| Compound | Space group | System | Method | Modulus of rigidity [GPa] | Young's modulus [GPa] |
|---|---|---|---|---|---|
| CaCo2P2 | I4/mmm, tetragonal | nonmagnetic calculation | GGA-PBE | 36 | 93 |
| NaHTe | P21/m | - | r²SCAN | 7.2 | 19 |
| KNaGe2H6 | Cm | - | r²SCAN | 6 | 16 |
| half-Heusler YNiBi | - | - | r²SCAN | 55 | 136 |
| Ba3Sc4O9 | I4/mmm, tetragonal | - | r²SCAN | 52 | 131 |
| NiHfS2 | Pnma, orthorhombic | - | r²SCAN | 60 | 153 |
| KHf3Te6 | R-3, rhombohedral | nonmagnetic calculation | r2SCAN+rVV10 | 13.8 | 34.1 |
| WReB4 | Pmma | - | r²SCAN | 276.1 | 651 |
| ZrReSi | P-62m, hexagonal | - | r²SCAN | 139 | 344 |
| TlInS2-III | P63/mmc | - | r2SCAN+rVV10 | 27 | 70 |
| NdTaO4 (neodymium tantalate) | P21/c, monoclinic | - | r2SCAN+rVV10 | 61 | 162 |
| FeRhPtCu | P4mm, tetragonal | - | r²SCAN | 62 | 169 |